## reaction AlH3(N(CH3)3)* → AlH3* + N(CH3)3* on Ir(111) precovered with 1.9 hfac per nm², 1.61 nm² cell, hfac: hexafluoroacetylacetonate
harmonic transition-state theory on rev-vdW-DF2 results
remark: this method missed its lab check on clean surfaces' barriers; the barrier may be too high, as the path starts above the reactants' lowest state; only an estimate, as no saddle converged; may be too fast, as any rise to the separated fragments isn't counted; further bonds break past the saddle
log10 of the reaction probability per collision from the gas (300 °C, if the layer doesn't block it): 0.0

## the reaction Ru(C2H5)Cp(CO)2* → Ru(C2H5)(CO)2* + (Cp)* on Ru(0001) precovered with 5.0 O per nm², 1.59 nm² cell
harmonic transition-state theory on RPBE//rev-vdW-DF2 results
remark: the barrier may be too high, as the path starts above the reactants' lowest state; DFT didn't follow the whole path; may be too fast, as any rise to the separated fragments isn't counted
log10 of the reaction probability per collision from the gas (300 °C, if the layer doesn't block it): -19.5

## the reaction H2O* → OH* + H* on Rh(111) precovered with 1.9 acac per nm², 1.57 nm² cell, acac: acetylacetonate
harmonic transition-state theory on RPBE//rev-vdW-DF2 results
remark: any barrier to entering the layer is left out
log10 of the reaction probability per collision from the gas (300 °C, if the layer doesn't block it): -10.1

## reaction Mo(PhEt)2* → Mo(cyclo[C(CHCH3)CHCHCHCHCH])(PhEt)* + H* on Mo(321) precovered with 7.8 H per nm², 1.67 nm² cell, PhEt: ethylbenzene
harmonic transition-state theory on RPBE//rev-vdW-DF2 results
remark: any barrier to entering the layer is left out; may be too fast, as any rise to the separated fragments isn't counted
log10 of the reaction probability per collision from the gas (300 °C, if the layer doesn't block it): 0.0